With DFT-r2SCAN, we obtain for monoclinic CuLiBa$_{2}$As$_{2}$ in C2/m (1 + 1 superlattice) a harmonic average of the effective mass of holes over crystal directions of 0.427 m_0.

With DFT (LDA), we obtain for rhombohedral ordered InAl<sub>0.5</sub>Ga<sub>0.5</sub>Se<sub>3</sub> in R3m (superlattice with 1/1 periodicity) a harmonic average of the effective mass of holes over crystal directions of 0.620 m_0.

Calculations on cubic BaRbP in F$\bar{4}$3m with DFT-r2SCAN (remark: doubtful) yield a harmonic average of the effective mass of holes over crystal directions of 1.269 m_0.

Calculations on orthorhombic MnLi$_{2}$Cl$_{4}$ in Cmmm with WC (remark: doubtful) yield a harmonic average of the effective mass of holes over crystal directions of 1.977 m_0.